First-principles data

compound  symmetry  case  theory  result
rhombohedral MoCo3GeSi3  R3  -  GGA-PBEsol  cell length a 6.396 Å; c lattice constant 8.135 Å; D_calc 7.425 g/cm^3; avg. NN distance r_NN 2.322 Å
orthorhombic Ni5CuAl6  Cmmm  +1.2% shear strain between [001] and [100]  r²SCAN  electronic density of states near the Fermi level (within about 0.4 eV) 0.333 states/eV per atom